First-principles data

At the HSE06 level, CdNbNi2 in P4/mmm (remark: without LO-TO splitting) shows a highest optical phonon frequency at Γ of 245 cm^-1.
According to r2SCAN+D3(BJ), ilmenite-type zinc metasilicate (P = 2.5 GPa) (remark: without LO-TO splitting) has a highest optical phonon frequency at Γ of 811 cm^-1.